compound & space group & system & method & remark & migration barrier for diffusion along [100] (without zero-point energy) [eV] & migration barrier for diffusion along [100] (with zero-point energy) [eV] \\
\hline
orthorhombic nickel silicide NiSi & Pnma, orthorhombic & Cl$_{i}$ migration, at rest Cl takes a site of Si and pushes that atom out & r²SCAN & not checked against measurements; the small cell strains the interstitial, raising its energy; the small cell strains the saddle, raising its energy; an unconverged hop may be higher; a lower path may have been missed; reaching this path from the most stable site may cost more & 1.65 & 1.67 \\